DFT results

HSE06 gives InAlAsSb [Pmm2] (uniaxial [001] strain of +1.2%) a computed VBM–CBM gap of 0.70 eV.
rev-vdW-DF2 predicts that indium mononitride [P6<sub>3</sub>/mmc] has a compression modulus of 148 GPa. When InN (wurtzite, P63mc) is measured, the bulk modulus is 125 GPa (X-ray diffraction).